ZrSeS on MoSe2 by r²SCAN+rVV10 with HSE06 band edges -> CBM of ZrSeS relative to MoSe₂ -1.02 eV
1L-PdS₂/1L-MoSe₂ by r²SCAN+rVV10 with HSE06 band edges -> CBM of PdS₂ relative to MoSe₂ -0.178 eV
1L-PtS₂/1L-WS₂ by r²SCAN+rVV10 with HSE06 band edges -> CBM of PtS₂ relative to WS₂ -0.454 eV
1L-SnS₂/1L-GaS by r²SCAN+rVV10 with HSE06 band edges -> CBM of SnS₂ relative to GaS -1.41 eV
1L-Mo₀.₅W₀.₅Se₂/1L-MoSSe by r²SCAN+rVV10 with HSE06 band edges -> CBM of Mo₀.₅W₀.₅Se₂ relative to MoSSe -0.0188 eV
TiNBr on GaS by r²SCAN+rVV10 with HSE06 band edges -> CBM of TiNBr relative to GaS -1.83 eV
1L-MoO₃/1L-GaSe by r²SCAN+rVV10 with HSE06 band edges (remark: unreliable, as it has next to no gap) -> CBM of MoO₃ relative to GaSe -2.32 eV
1L-MoTeSe/1L-PtSe₂ by r²SCAN+rVV10 with HSE06 band edges -> CBM of MoTeSe relative to PtSe₂ -0.0860 eV
1L-PbFI/1L-MoSi₂N₄ by r²SCAN+rVV10 with HSE06 band edges -> CBM of PbFI relative to MoSi₂N₄ -0.578 eV
1L-ZrSSe/1L-PtTeS by r²SCAN+rVV10 with HSE06 band edges -> CBM of ZrSSe relative to PtTeS 0.274 eV
1L-In2Se3-oct/1L-GaSe by r²SCAN+rVV10 with HSE06 band edges -> CBM of In₂Se₃-oct relative to GaSe -1.92 eV
1L-PtSTe/1L-WSSe by r²SCAN+rVV10 with HSE06 band edges -> CBM of PtSTe relative to WSSe -0.430 eV